DFT results

1. Be5O4Te in P-421m, (001) surface: DFT-r2SCAN IP 5.26 eV
2. Si$_{7}$O$_{4}$N$_{2}$ in P2$_{1}$, #4, (100) facet: DFT-r2SCAN surface energy 1.86 J m⁻²
3. NaCu$_{2}$SbS$_{4}$ in I$\bar{4}$, #82, (110) facet: r2SCAN+rVV10 (remark: may be polar) surface energy 0.47 J m⁻²
4. NaNb2O4 in Pmmn, (010) surface: DFT-r2SCAN WF 1.54 eV
5. KTlSO$_{4}$ in Pnma, #62: DFT-PBEsol cell volume per atom 16.1 Å³ per atom
6. CsLa$_{3}$Te$_{4}$ in R$\bar{3}$m, #166: r2SCAN+rVV10 bulk modulus 39 GPa
7. Ta$_{13}$S$_{27}$ in R3, #146: r2SCAN+rVV10 D$_{calc}$ 6.43 g/cm3, ΔE vs. competing phases 52 meV per atom, cohesive energy (E$_{coh}$) 5.92 eV per atom, D(E$_{F}$) 0.33 per eV per atom
8. V$_{9}$S$_{11}$ in C2/m, #12: DFT-r2SCAN (remark: the magnetic order is undecided) maximum local magnetic moment 2.09 μ_B, magnetization 0.00 T